Calculated properties

Rb2PtCl4 [P4/mmm] by r2SCAN+rVV10 → electrons per atom (filled shells, Rb 4p) 6.0, band centre from the valence band top (filled shells, Rb 4p) -9.53 eV, electrons per atom (filled shells, Pt 5d) 8.6, band centre from the valence band top (filled shells, Pt 5d) -1.47 eV, electrons per atom (filled shells, Cl 3p) 5.5, band centre from the valence band top (filled shells, Cl 3p) -2.71 eV
Ti-Cr-Bi compound Ti₄CrBi₂ [I4/mcm] by r2SCAN → log moment slope with log volume 6.41, hydrostatic bulk modulus 71.4 GPa
At3 Br3 Zr2 [P-62m] by r2SCAN+rVV10 shifted to the HSE06 gap → refractive index at long wavelengths 2.78, electronic permittivity 7.74, birefringence at long wavelengths 1.368, birefringence at 589 nm 1.338, onset of direct absorption at 1 per μm 1.26 eV, calculated onset above band gap 0.47 eV
Sr-Au-Zn-Al compound Sr₃Au₄Zn₂Al₂ [P-3m1] by r2SCAN → colour CIELAB (L*) 80, colour CIELAB (a*) 4, colour CIELAB (b*) -3, colour CIELAB (C*) 5
Ba1 I4 O12 Pd1 [P1] by r2SCAN → elastic constant (C44) 25.6 GPa, elastic constant (C55) 12.0 GPa, elastic constant (C66) 13.1 GPa, elastic constant (C14) 1.5 GPa, elastic constant (C15) 3.4 GPa, elastic constant (C16) 0.5 GPa
silver magnesium oxide (Ag₂MgO₄) [I4₁/a] by r2SCAN → electron mass (in the ab plane) 1.7 m_e, electron mass (along c) 3.1 m_e
Ba₂NpCmO₆ [C2/m] by r2SCAN+U → field gradient Vzz (Ba) -7.60 ×10²¹ V/m², field gradient's asymmetry (Ba) 0.65, quadrupole coupling size (Ba) 43.4 MHz, highest NQR line (Ba) 23.2 MHz
La-Mg-Rh compound LaMg₃Rh₄ [P4/mmm] by r2SCAN → nearest neighbours (Mg–Rh) 2.73 Å, nearest neighbours (La–Rh) 2.85 Å
Mn2IrSi [I-4m2] by r2SCAN → field gradient Vzz (Si) 1.17 ×10²¹ V/m², field gradient's asymmetry (Si) 0.79
samarium iron germanide (SmFe₂Ge₂) [I4/mmm] by r2SCAN → site moments without 4f moments (Fe) 2.79 μB, site moments without 4f moments (Ge) -0.06 μB
YCoIrB2 [I-4m2] by r2SCAN → reflectance (450 nm) 41 %, reflectance (550 nm) 44 %, reflectance (633 nm) 45 %, reflectance (650 nm) 46 %
CrFe8 [I4/mmm] by r2SCAN → mean Bader basin volume (Cr) 11.1 Å³, mean Bader basin volume (Fe) 11.8 Å³
Hf-Zr-Rh compound HfZr₂Rh₅ [Pbam] by r2SCAN → permittivity at 633 nm (ε1) 3.2, permittivity at 633 nm (ε2) 26
lead cerium gold telluride (PbCeAuTe₃) [P2₁/m] by r2SCAN+rVV10 → energy above hull 64 meV/atom, cohesive energy 3.99 eV/atom, density 8.29 g/cm³, formation energy with spin-orbit coupling -0.818 eV/atom
lanthanum boride (La₂B₅) [P2₁/c] by r2SCAN → magnetisation 0.027 T, spin polarisation at Fermi level 16 %
thallium lanthanum hafnium selenide (Tl₃La₃HfSe₈) [R-3m] by r2SCAN+rVV10 → field gradient Vzz (Hf) -0.92 ×10²¹ V/m², field gradient's asymmetry (Hf) 0.00, quadrupole coupling size (Hf) 75.1 MHz, highest NQR line (Hf) 16.1 MHz